DFT (LDA) gives orthorhombic MgZrTiO<sub>5</sub> in Amm2, orthorhombic (remark: doubtful: it includes the strain energy of another functional's geometry) a formation enthalpy of -3.44 eV/atom.